Computed values

crystal & symmetry & theory & highest-frequency O NQR line [MHz] \\
\hline
YZn3Mn4O12 & Im-3 & r²SCAN+U & 1.30 \\